- Ti2Sn3 (space group Cmce, no. 64): DFT-r2SCAN net moment 0.0 μB/atom
- Rh2FeAl (space group Fm-3m): DFT-r2SCAN energy of formation -0.7 eV/atom
- double perovskite Sr2ScSbO6 (space group P2_1/c, no. 14): r2SCAN+rVV10 shear modulus 89 GPa, Young's modulus 226 GPa
- lanthanum magnesium titanate (space group P2_1/c, no. 14): DFT-r2SCAN energy of formation -3.6 eV/atom